First-principles data

rhombohedral RbSnF3 in R-3, #148 / HSE / calculated band gap: 4.72 eV